Computed values

polar orthorhombic HfO₂ [Pca2₁], Sn diffusing interstitially, path: the lowest for long-range travel along one line, charge 0 by HSE (remark: a rival form or path lies close; not checked against measurements) => lowest principal value of the elastic dipole difference, saddle point minus orientation-averaged ground state (positive = expansive) -18.7 eV, intermediate principal value of the saddle-point elastic dipole tensor relative to the orientation-averaged ground state (positive = expansive) 1.3 eV, largest principal value of the saddle-point elastic dipole tensor relative to the orientationally averaged ground-state dipole tensor (positive for lattice expansion) 11.8 eV
4H-CSi [P6₃mc], N–vacancy pair moving on the C sublattice, path: the lowest for long-range travel within one plane, charge +2 by GGA-PBEsol (remark: a rival form or path lies close; the pair may not be bound; the supercell may bias an open shell's anisotropy; not checked against measurements) => lowest principal value of the elastic dipole difference, saddle point minus orientation-averaged ground state (positive = expansive) -7.4 eV, intermediate principal value of the saddle-point elastic dipole tensor relative to the orientation-averaged ground state (positive = expansive) -0.6 eV, largest principal value of the saddle-point elastic dipole tensor relative to the orientationally averaged ground-state dipole tensor (positive for lattice expansion) 22.2 eV
zinc-blende InP [F-43m], Ge migration by the vacancy mechanism, path: the lowest for long-range travel, on In's site, paired with a vacancy of In, charge -2 by r²SCAN (remark: this method missed its lab check) => lowest principal value of the elastic dipole difference, saddle point minus orientation-averaged ground state (positive = expansive) -3.6 eV, intermediate principal value of the saddle-point elastic dipole tensor relative to the orientation-averaged ground state (positive = expansive) -1.7 eV, largest principal value of the saddle-point elastic dipole tensor relative to the orientationally averaged ground-state dipole tensor (positive for lattice expansion) 5.5 eV
zinc-blende GaP [F-43m], Ti migration by the vacancy mechanism, path: the lowest for long-range travel, on Ga's site, paired with a vacancy of Ga, charge -2 by HSE (remark: not checked against measurements) => lowest principal value of the elastic dipole difference, saddle point minus orientation-averaged ground state (positive = expansive) -4.3 eV, intermediate principal value of the saddle-point elastic dipole tensor relative to the orientation-averaged ground state (positive = expansive) -0.4 eV, largest principal value of the saddle-point elastic dipole tensor relative to the orientationally averaged ground-state dipole tensor (positive for lattice expansion) 5.0 eV
zinc-blende SeZn, H diffusing interstitially, path: the lowest for long-range travel, charge +1 by r²SCAN (remark: not checked against measurements) => lowest principal value of the elastic dipole difference, saddle point minus orientation-averaged ground state (positive = expansive) -5.9 eV, intermediate principal value of the saddle-point elastic dipole tensor relative to the orientation-averaged ground state (positive = expansive) -0.9 eV, largest principal value of the saddle-point elastic dipole tensor relative to the orientationally averaged ground-state dipole tensor (positive for lattice expansion) -0.9 eV
fcc Cu, W–vacancy pair moving on the Cu sublattice, path: the lowest for long-range travel by GGA-PBEsol (remark: a rival form or path lies close; this method missed its lab check) => lowest principal value of the elastic dipole difference, saddle point minus orientation-averaged ground state (positive = expansive) -6.8 eV, intermediate principal value of the saddle-point elastic dipole tensor relative to the orientation-averaged ground state (positive = expansive) -1.4 eV, largest principal value of the saddle-point elastic dipole tensor relative to the orientationally averaged ground-state dipole tensor (positive for lattice expansion) 4.7 eV
wurtzite AlN, Ca–vacancy pair moving on the Al sublattice, path: the lowest for long-range travel within one plane, charge -4 by GGA-PBEsol (remark: the pair may not be bound; not checked against measurements) => lowest principal value of the elastic dipole difference, saddle point minus orientation-averaged ground state (positive = expansive) -12.0 eV, intermediate principal value of the saddle-point elastic dipole tensor relative to the orientation-averaged ground state (positive = expansive) 1.2 eV, largest principal value of the saddle-point elastic dipole tensor relative to the orientationally averaged ground-state dipole tensor (positive for lattice expansion) 5.6 eV
alpha-quartz O₂Si [P3₂21], B diffusing interstitially, path: the lowest for long-range travel along one line, charge +3 by HSE (remark: a rival form or path lies close; not checked against measurements) => lowest principal value of the elastic dipole difference, saddle point minus orientation-averaged ground state (positive = expansive) -6.4 eV, intermediate principal value of the saddle-point elastic dipole tensor relative to the orientation-averaged ground state (positive = expansive) -1.7 eV, largest principal value of the saddle-point elastic dipole tensor relative to the orientationally averaged ground-state dipole tensor (positive for lattice expansion) 1.1 eV
beta-Ga₂O₃ [C2/m], Pt diffusing interstitially, path: the lowest for long-range travel along one line, charge +2 by HSE (remark: a rival form or path lies close; not checked against measurements) => lowest principal value of the elastic dipole difference, saddle point minus orientation-averaged ground state (positive = expansive) -8.2 eV, intermediate principal value of the saddle-point elastic dipole tensor relative to the orientation-averaged ground state (positive = expansive) 3.0 eV, largest principal value of the saddle-point elastic dipole tensor relative to the orientationally averaged ground-state dipole tensor (positive for lattice expansion) 8.0 eV
MgO [Fm-3m], Sn migration by the vacancy mechanism, path: the lowest for long-range travel, on Mg's site, paired with a vacancy of Mg, charge 0 by HSE (remark: not checked against measurements) => lowest principal value of the elastic dipole difference, saddle point minus orientation-averaged ground state (positive = expansive) -5.7 eV, intermediate principal value of the saddle-point elastic dipole tensor relative to the orientation-averaged ground state (positive = expansive) -5.5 eV, largest principal value of the saddle-point elastic dipole tensor relative to the orientationally averaged ground-state dipole tensor (positive for lattice expansion) 17.3 eV
β-N₄Si₃, Sn diffusing interstitially, path: the lowest for long-range travel along one line, charge +2 by r²SCAN (remark: not checked against measurements) => lowest principal value of the elastic dipole difference, saddle point minus orientation-averaged ground state (positive = expansive) -0.1 eV, intermediate principal value of the saddle-point elastic dipole tensor relative to the orientation-averaged ground state (positive = expansive) 0.5 eV, largest principal value of the saddle-point elastic dipole tensor relative to the orientationally averaged ground-state dipole tensor (positive for lattice expansion) 0.5 eV
theta-Al₂O₃, F–vacancy pair moving on the O sublattice, path: the lowest for long-range travel along one line, charge +1 by HSE (remark: not checked against measurements) => lowest principal value of the elastic dipole difference, saddle point minus orientation-averaged ground state (positive = expansive) -1.3 eV, intermediate principal value of the saddle-point elastic dipole tensor relative to the orientation-averaged ground state (positive = expansive) 4.6 eV, largest principal value of the saddle-point elastic dipole tensor relative to the orientationally averaged ground-state dipole tensor (positive for lattice expansion) 9.7 eV
wurtzite GaN, H diffusing interstitially, path: the lowest for long-range travel within one plane, charge +1 by r²SCAN (remark: a rival form or path lies close; not checked against measurements) => lowest principal value of the elastic dipole difference, saddle point minus orientation-averaged ground state (positive = expansive) -10.8 eV, intermediate principal value of the saddle-point elastic dipole tensor relative to the orientation-averaged ground state (positive = expansive) -5.0 eV, largest principal value of the saddle-point elastic dipole tensor relative to the orientationally averaged ground-state dipole tensor (positive for lattice expansion) -0.2 eV
zinc-blende Si₀.₅Ge₀.₅, He diffusing interstitially, an ordered alloy, path: the lowest for long-range travel, charge 0 by HSE (remark: a rival form or path lies close; not checked against measurements) => lowest principal value of the elastic dipole difference, saddle point minus orientation-averaged ground state (positive = expansive) -2.5 eV, intermediate principal value of the saddle-point elastic dipole tensor relative to the orientation-averaged ground state (positive = expansive) 3.2 eV, largest principal value of the saddle-point elastic dipole tensor relative to the orientationally averaged ground-state dipole tensor (positive for lattice expansion) 3.2 eV
body-centered cubic Ta, Ta vacancy migration, path: a nearest-neighbour hop by GGA-PBEsol (remark: this method missed its lab check) => lowest principal value of the elastic dipole difference, saddle point minus orientation-averaged ground state (positive = expansive) -4.1 eV, intermediate principal value of the saddle-point elastic dipole tensor relative to the orientation-averaged ground state (positive = expansive) 2.8 eV, largest principal value of the saddle-point elastic dipole tensor relative to the orientationally averaged ground-state dipole tensor (positive for lattice expansion) 2.8 eV
diamond cubic Si, Ga diffusing interstitially, path: the lowest for long-range travel, charge +1 by r²SCAN (remark: this method missed its lab check) => lowest principal value of the elastic dipole difference, saddle point minus orientation-averaged ground state (positive = expansive) -8.5 eV, intermediate principal value of the saddle-point elastic dipole tensor relative to the orientation-averaged ground state (positive = expansive) 6.8 eV, largest principal value of the saddle-point elastic dipole tensor relative to the orientationally averaged ground-state dipole tensor (positive for lattice expansion) 6.8 eV
c-In₂O₃, Si–vacancy pair moving on the In sublattice, path: the lowest for long-range travel, charge -2 by HSE (remark: a rival form or path lies close; not checked against measurements) => lowest principal value of the elastic dipole difference, saddle point minus orientation-averaged ground state (positive = expansive) -17.9 eV, intermediate principal value of the saddle-point elastic dipole tensor relative to the orientation-averaged ground state (positive = expansive) -11.9 eV, largest principal value of the saddle-point elastic dipole tensor relative to the orientationally averaged ground-state dipole tensor (positive for lattice expansion) -4.8 eV
hexagonal La2O3 [P-3m1], Ar migration by the interstitial mechanism, path: the lowest for long-range travel within one plane, charge 0 by GGA-PBEsol (remark: a rival form or path lies close; not checked against measurements) => lowest principal value of the elastic dipole difference, saddle point minus orientation-averaged ground state (positive = expansive) -1.9 eV, intermediate principal value of the saddle-point elastic dipole tensor relative to the orientation-averaged ground state (positive = expansive) 7.3 eV, largest principal value of the saddle-point elastic dipole tensor relative to the orientationally averaged ground-state dipole tensor (positive for lattice expansion) 28.4 eV
monoclinic O₂Zr, Sn diffusing interstitially, path: the lowest for long-range travel along one line, charge +4 by HSE (remark: not checked against measurements) => lowest principal value of the elastic dipole difference, saddle point minus orientation-averaged ground state (positive = expansive) -0.3 eV, intermediate principal value of the saddle-point elastic dipole tensor relative to the orientation-averaged ground state (positive = expansive) 4.1 eV, largest principal value of the saddle-point elastic dipole tensor relative to the orientationally averaged ground-state dipole tensor (positive for lattice expansion) 17.2 eV
osbornite (NTi), Nb–vacancy pair moving on the Ti sublattice, path: the lowest for long-range travel by RPBE (remark: not checked against measurements) => lowest principal value of the elastic dipole difference, saddle point minus orientation-averaged ground state (positive = expansive) 1.9 eV, intermediate principal value of the saddle-point elastic dipole tensor relative to the orientation-averaged ground state (positive = expansive) 5.1 eV, largest principal value of the saddle-point elastic dipole tensor relative to the orientationally averaged ground-state dipole tensor (positive for lattice expansion) 28.1 eV
cassiterite (O₂Sn), F diffusing interstitially, path: the lowest for long-range travel along one line, charge -1 by r²SCAN (remark: not checked against measurements) => lowest principal value of the elastic dipole difference, saddle point minus orientation-averaged ground state (positive = expansive) -2.8 eV, intermediate principal value of the saddle-point elastic dipole tensor relative to the orientation-averaged ground state (positive = expansive) 1.1 eV, largest principal value of the saddle-point elastic dipole tensor relative to the orientationally averaged ground-state dipole tensor (positive for lattice expansion) 4.1 eV
α-quartz GeO₂, Cl–vacancy pair moving on the O sublattice, path: the lowest for long-range travel along one line, charge +1 by HSE (remark: a rival form or path lies close; not checked against measurements) => lowest principal value of the elastic dipole difference, saddle point minus orientation-averaged ground state (positive = expansive) -4.0 eV, intermediate principal value of the saddle-point elastic dipole tensor relative to the orientation-averaged ground state (positive = expansive) -0.3 eV, largest principal value of the saddle-point elastic dipole tensor relative to the orientationally averaged ground-state dipole tensor (positive for lattice expansion) 0.9 eV
alpha-Ti [P63/mmc], Mo migration by the vacancy mechanism, path: the lowest for long-range travel, on Ti's site, paired with a vacancy of Ti by r²SCAN (remark: a rival form or path lies close; the same calculation in PBEsol missed its lab check) => lowest principal value of the elastic dipole difference, saddle point minus orientation-averaged ground state (positive = expansive) -3.0 eV, intermediate principal value of the saddle-point elastic dipole tensor relative to the orientation-averaged ground state (positive = expansive) -2.9 eV, largest principal value of the saddle-point elastic dipole tensor relative to the orientationally averaged ground-state dipole tensor (positive for lattice expansion) 2.1 eV
face-centered cubic Ir, B diffusing interstitially, path: the lowest for long-range travel by GGA-PBEsol (remark: this method missed its lab check) => lowest principal value of the elastic dipole difference, saddle point minus orientation-averaged ground state (positive = expansive) -6.9 eV, intermediate principal value of the saddle-point elastic dipole tensor relative to the orientation-averaged ground state (positive = expansive) 14.4 eV, largest principal value of the saddle-point elastic dipole tensor relative to the orientationally averaged ground-state dipole tensor (positive for lattice expansion) 14.4 eV
zinc-blende ZnS [F-43m], O migration by the interstitial mechanism, path: the lowest for long-range travel, charge 0 by HSE (remark: not checked against measurements) => lowest principal value of the elastic dipole difference, saddle point minus orientation-averaged ground state (positive = expansive) -1.5 eV, intermediate principal value of the saddle-point elastic dipole tensor relative to the orientation-averaged ground state (positive = expansive) -0.7 eV, largest principal value of the saddle-point elastic dipole tensor relative to the orientationally averaged ground-state dipole tensor (positive for lattice expansion) 1.9 eV
hcp Ru [P6₃/mmc], Ag–vacancy pair moving on the Ru sublattice, path: the lowest for long-range travel by r²SCAN (remark: a rival form or path lies close; the same calculation in PBEsol missed its lab check) => lowest principal value of the elastic dipole difference, saddle point minus orientation-averaged ground state (positive = expansive) -0.1 eV, intermediate principal value of the saddle-point elastic dipole tensor relative to the orientation-averaged ground state (positive = expansive) 2.6 eV, largest principal value of the saddle-point elastic dipole tensor relative to the orientationally averaged ground-state dipole tensor (positive for lattice expansion) 14.4 eV
C [Fd-3m], He migration by the interstitial mechanism, path: the lowest for long-range travel, charge 0 by HSE (remark: the same calculation in r2SCAN missed its lab check) => lowest principal value of the elastic dipole difference, saddle point minus orientation-averaged ground state (positive = expansive) -13.2 eV, intermediate principal value of the saddle-point elastic dipole tensor relative to the orientation-averaged ground state (positive = expansive) 11.1 eV, largest principal value of the saddle-point elastic dipole tensor relative to the orientationally averaged ground-state dipole tensor (positive for lattice expansion) 11.1 eV
Si2N2O [Cmc21], Zn migration by the interstitial mechanism, path: the lowest for long-range travel along one line, charge 0 by GGA-PBEsol (remark: not checked against measurements) => lowest principal value of the elastic dipole difference, saddle point minus orientation-averaged ground state (positive = expansive) -3.1 eV, intermediate principal value of the saddle-point elastic dipole tensor relative to the orientation-averaged ground state (positive = expansive) 1.2 eV, largest principal value of the saddle-point elastic dipole tensor relative to the orientationally averaged ground-state dipole tensor (positive for lattice expansion) 4.2 eV
bcc Mo, Cr–vacancy pair moving on the Mo sublattice, path: the lowest for long-range travel by RPBE (remark: a rival form or path lies close; the same calculation in PBEsol missed its lab check) => lowest principal value of the elastic dipole difference, saddle point minus orientation-averaged ground state (positive = expansive) -3.8 eV, intermediate principal value of the saddle-point elastic dipole tensor relative to the orientation-averaged ground state (positive = expansive) 2.4 eV, largest principal value of the saddle-point elastic dipole tensor relative to the orientationally averaged ground-state dipole tensor (positive for lattice expansion) 2.7 eV
C54 TiSi2 [Fddd], Ru migration by the vacancy mechanism, path: the lowest for long-range travel along one line, on Ti's site, paired with a vacancy of Ti by r²SCAN (remark: a rival form or path lies close; not checked against measurements) => lowest principal value of the elastic dipole difference, saddle point minus orientation-averaged ground state (positive = expansive) -1.2 eV, intermediate principal value of the saddle-point elastic dipole tensor relative to the orientation-averaged ground state (positive = expansive) 10.0 eV, largest principal value of the saddle-point elastic dipole tensor relative to the orientationally averaged ground-state dipole tensor (positive for lattice expansion) 18.0 eV
HfO₄Si [I4₁/amd], As diffusing interstitially, path: the lowest for long-range travel along one line, charge -1 by r²SCAN (remark: a rival form or path lies close; not checked against measurements) => lowest principal value of the elastic dipole difference, saddle point minus orientation-averaged ground state (positive = expansive) -12.6 eV, intermediate principal value of the saddle-point elastic dipole tensor relative to the orientation-averaged ground state (positive = expansive) -3.3 eV, largest principal value of the saddle-point elastic dipole tensor relative to the orientationally averaged ground-state dipole tensor (positive for lattice expansion) 12.1 eV
zinc-blende AsGa [F4̄3m], Zn diffusing interstitially, path: the lowest for long-range travel, charge +2 by r²SCAN (remark: this method missed its lab check) => lowest principal value of the elastic dipole difference, saddle point minus orientation-averaged ground state (positive = expansive) -1.4 eV, intermediate principal value of the saddle-point elastic dipole tensor relative to the orientation-averaged ground state (positive = expansive) 0.1 eV, largest principal value of the saddle-point elastic dipole tensor relative to the orientationally averaged ground-state dipole tensor (positive for lattice expansion) 0.1 eV